- amorphous SiO2 surface with an OH density of 4.1 nm⁻², MoCl5 adsorbed on a full inhibitor layer of CF3COOH (bound by CF3COOH + OH* → C2O2F3* + H2O; 3.4 per nm²), less one molecule per cell,, in-plane cell area 1.45 nm², pressure of the gas 10 Pa: transition-state theory on r2SCAN+rVV10 (remark: not checked against measurements; one patch of a glass that a learned potential made; the slab has a lower form; with estimated vibrations) log10 of the equilibrium fractional coverage by the intact molecule, ignoring reactions (400 °C) -8.1